A substitutional Ti impurity at the Si site next to a substitutional O impurity at the C site in 4H-silicon carbide (4H polytype, charge -1, spin 1/2, on the hexagonal site of C and the quasi-cubic site of Si, about Cs symmetry, nucleus: Ti with 1 O at 2.04 Å, 3 C at 2.07 to 2.30 Å and 1 Si at 2.61 Å, part of the defect and with the most spin) was studied in r2SCAN on HSE06 geometries, where its integrated spin magnetization in the atom's Voronoi volume equals 0.777 electrons.